DFT results

formula & case & theory & remark & result \\
\hline
HfO$_2$ (Pca2₁) & in-plane lattice fixed to the polar phase's (011) plane at -1% biaxial strain, most stable orientation of this phase & r2SCAN+rVV10 & - & volume per cation 32.73 Å³; (σ$_{xx}$ + σ$_{yy}$)/2 with z along the plane normal, tensile positive -4.1 GPa \\
amorphous InGaZnO$_4$ with 6.9×10¹⁴ OH/cm² & reaction Mo(CO)6 → Mo(CO)5* + CO, 1.16 nm² supercell, gas pressure 10 Pa & transition-state theory on ωB97M-V//r2SCAN+rVV10 & r2SCAN+rVV10 missed its lab check on sticking probabilities; one patch of a glass that a learned potential made; the slab has a lower form & activation energy for reaction out of the adsorbed state from the Arrhenius equation at 250 °C 1.11 eV; log10 of the first-order rate constant for reaction of the adsorbed species, in s⁻¹, at 250 °C 2.2; log10 of the reverse rate constant in s⁻¹ at 250 °C 5.9; base-10 logarithm of the reactive sticking coefficient, 250 °C -8.4 \\
α-cristobalite SiO$_2$(101) with a single-silanol density of 4.9 nm⁻² & band of the torsion of OH bonded to Si (2 modes per cell) at the reacting site after the step O-H* + Hf(OMe)4 → O-Hf(OMe)3* + MeOH, 1.6 nm² per periodic cell & r2SCAN+rVV10 & not checked against measurements; the product may have lower forms & infrared band strength per cell for out-of-plane polarisation 15 km/mol \\
polar orthorhombic (Pca21) Hf0.5Zr0.5O2 with Ga on 6.25% of the cation sites and compensating vacancies on 1.56% of the O sites & (001) film at +1% biaxial strain, one quasi-random Hf15Zr15Ga2O63 cell & r2SCAN+rVV10 & not checked against measurements & one third of the trace of the static dielectric tensor at fixed strain 25.4; low-frequency dielectric constant along the growth direction at constant strain 28.5; ε$_∞$ (mean) 4.82; static dielectric tensor component ε$_{11}$ at fixed strain, with 1 along the long axis a 20.6; low-frequency dielectric constant along [010], clamped cell 27.1; clamped static relative permittivity along the polar axis c 28.5 \\
H-terminated Si(111) (one H per surface Si atom) & etch step (*Si)3SiH + I(g) → (*Si)3Si• + HI(g) (I• taking H), A$_{cell}$ = 1.15 nm² & RPBE//r2SCAN+rVV10 & r2SCAN+rVV10 missed its lab check on barriers; semilocal DFT tends to lower or remove radicals' barriers; the product is barely a minimum; the saddle may be that of another motion & reverse barrier height measured from the adsorbed product state 0.00 eV \\
Ir(W) Σ11 (113)/[1$\bar{1}$0] symmetric tilt grain boundary, fcc Ir host with W at the boundary & solute on the Ir site 1.3 Å away from the interface plane, boundary area of 0.86 nm² per solute atom & r2SCAN & this method missed its lab check & ΔE$_{seg}$ (bulk Ir substitutional reference, negative = exothermic segregation) 0.06 eV \\
H-covered 4H-SiC(000$\bar{1}$) with bilayer steps, apart from the reacting sites & reaction BH3(g) → BH2* + H* (dissociative adsorption) at two neighbouring atoms of a step's edge (bare Si and bare Si), in-plane supercell area 2.62 nm² & r2SCAN+rVV10 & this method missed its lab check on barriers; a spin crossing wasn't calculated; no saddle was found & barrier height with respect to the start of the path 0.00 eV \\
gaseous AsH2(NEt2) & name: (diethylamino)arsine & ωB97M-V//ωB97X-D3(BJ) & the ion is at best metastable & ΔE for cation relaxation from the neutral equilibrium structure -0.67 eV \\